First-principles data

Fe3Ni2 (C2/m)
functional: LAK
remark: doubtful: it includes the strain energy of another functional's geometry
ΔEf: 0.00 eV per atom

AlBN2 (Cm), (010) surface, 6.8 Å film
functional: PBEsol
electron affinity: 2.75 eV

CuPt-ordered GaAs0.5Sb0.5, (11-20) surface plane, 4.2 Å film
functional: PBEsol
electron affinity: 3.84 eV

Nb2CN (Amm2)
functional: r2SCAN
calculated Eg: 0.00 eV

TaN (P-62m)
functional: PBE
density of states N(E) averaged over approximately EF ± 0.2 eV: 0.098 states/eV per atom

LiH2N (C2), zinc substitutional on lithium (4-fold site), 1 in 8
functional: LDA
remark: doubtful: it includes the strain energy of another functional's geometry
substitution energy E_sub: 2.66 eV

Si3Ge2Sn (Imm2), neutral Ge vacancy (next to 2 Ge and 2 Si), 30-atom cell, from the pure elements
functional: SevenNet-l3i5 (machine-learned potential)
defect formation enthalpy ΔHf: 1.10 eV

Hf2TiC3 (P-3m1)
functional: PBEsol
bulk elastic modulus: 248 GPa

tetragonal CsAuBr3 perovskite (I4/mmm), chlorine substitutional on bromine (5-fold site), 1 in 18
functional: r2SCAN
a-axis length: 7.792 Å
c: 11.44 Å
⟨dNN⟩ at the dopant site: 2.322 Å
ΔV/V (per-atom volumes): -0.682 %

Si6SnGe5 (P31m)
functional: PBE
polycrystalline longitudinal elastic wave velocity vl: 5.966 km/s
aggregate shear-wave velocity VS: 3.648 km/s
elastic Debye temperature θD: 421.6 K

AlGa2Se2S, atomically thin sheet
functional: PBE
E_mix (reference: Ga3Se2S and Al3Se2S sheets of the same type): 2.354 meV/atom

In5GaBAlP8 (Pm)
functional: PBEsol
calculated Eg: 0.45 eV

MnP-type NiSi (Pnma), Sn substituting for Si, 1 in 16
functional: RPBE
density of states N(E) averaged over approximately EF ± 0.4 eV: 0.301 states/eV per atom

HfMoC (P3m1), (11-20) surface plane, 7.8 Å film
functional: PBEsol
density of states N(E) averaged over approximately EF ± 0.2 eV: 0.783 states/eV per atom

Bi2SbGaTe6 (Cm), sheet, 1 layer
functional: PET-OMat-S (machine-learned potential)
remark: doubtful: it includes the strain energy of another functional's geometry
ΔEf: -0.17 eV per atom

Fe4Ni (I4/m), (110) surface plane, 4.4 Å film
functional: r2SCAN
remark: doubtful: it includes the strain energy of another functional's geometry
surface energy γ: 2.72 J m-2